First-principles data

NaScAg2Cl6 in R3
functional: DFT-r2SCAN
ΔEf: -1.63 eV atom⁻¹

W2P3 in C2/m
functional: DFT-PBEsol
ΔEf: -0.45 eV atom⁻¹

Ni2ZrBaSb2 in R3m
functional: WC
remark: doubtful: it includes the strain energy of another functional's geometry
ΔEf: -0.69 eV atom⁻¹

Ga5InAsP5 in P3m1
functional: DFT-HSE06
remark: doubtful: it includes the strain energy of another functional's geometry
ΔEf: -0.44 eV atom⁻¹

Ta2Ti2HfN5 in R-3m
functional: DFT (LDA)
remark: doubtful: it includes the strain energy of another functional's geometry
ΔEf: -1.83 eV atom⁻¹

ordered BaCd0.5Zn0.5OS in P3m1
functional: rVV10
ΔEf: -1.88 eV atom⁻¹

RhIn2 in Fm-3m
functional: DFT-HSE06
ΔEf: -0.46 eV atom⁻¹

Zn3Hg3CdTe7 in R3m
functional: SG4
ΔEf: -0.23 eV atom⁻¹